DFT results

| Crystal | Symmetry | Case | Theory | Remark | Maximum atomic displacement in the host lattice [Å] |
|---|---|---|---|---|---|
| V4CaO8 | P1 | neutral O monovacancy (v_O) (site 7 of 8), 26-atom simulation cell | r2SCAN | doubtful: the cells may differ in a second way, such as a distortion that only some of them made, so their differences needn't come from the stated change | 1.346 |
| GaBiSe3 | P-1 | neutral F interstitial (F_i), 30-atom simulation cell | PBEsol | - | 0.504 |
| La2PtZn3Ga4 | P-4m2 | neutral Zn interstitial, 30-atom cell | r2SCAN | - | 1.131 |
| Y8Si3Te3Se | R-3m | neutral H interstitial (H_i), 30-atom simulation cell | r2SCAN | - | 0.120 |
| Au3BaSi | C2/m | neutral Ba-on-Au antisite defect (BaAu) (8-fold site), 30-atom simulation cell | r2SCAN | - | 0.531 |
| tetragonal YOCl | P4/nmm | neutral Li interstitial (Li_i), 24-atom simulation cell | r2SCAN | - | 0.190 |
| AlTa2C MAX phase | - | neutral B interstitial (B_i), 32-atom simulation cell | PBEsol | - | 0.259 |
| Sn4PbMgSe6 | P2/m | neutral O interstitial (O_i), 24-atom simulation cell | r2SCAN | - | 0.440 |
| RhCaN | P42/mmc | neutral C interstitial (C_i), 24-atom simulation cell | r2SCAN | - | 0.537 |
| Ga4InZn3Ca2 | P-4m2 | neutral H interstitial (H_i), 30-atom simulation cell | r2SCAN | - | 0.185 |
| GaFe2Si | P4/mmm | neutral N interstitial (N_i), 32-atom simulation cell | r2SCAN | - | 0.344 |
| AlGa2ZnBa | I-4m2 | neutral O interstitial (O_i), 25-atom simulation cell | r2SCAN | - | 0.356 |
| ordered AlP0.25As0.75 | R3m | neutral Al monovacancy (VAl) (site 1 of 4), 32-atom simulation cell | r2SCAN | doubtful | 0.172 |
| Sn2Ge7C3 | Cm | neutral Ge monovacancy (VGe) (site 2 of 7), 48-atom simulation cell | r2SCAN | - | 0.456 |
| BaAuAgGe2 | I-4m2 | neutral Au interstitial, 25-atom cell | r2SCAN | - | 0.481 |
| ZnCa | Cmcm | neutral Zn monovacancy (VZn), 24-atom simulation cell | r2SCAN | - | 0.126 |